Simulation summary

Q: What does r²SCAN give for the Ge–vacancy pair moving on the Ga sublattice in alpha-GaN (path: the lowest for long-range travel within one plane, charge -2) (remark: a rival form or path lies close; not checked against measurements)?
A: The migration volume (positive if pressure raises the barrier) is -3.8 Å³, the slope of the migration barrier with tensile biaxial strain in the (001) plane is 79 meV/%, the slope of the migration barrier with tensile strain under uniaxial stress along [100] (minimum over orientations) is -26 meV/% and the slope of the migration barrier with tensile strain under uniaxial stress along [100] (maximum over orientations) is 132 meV/%.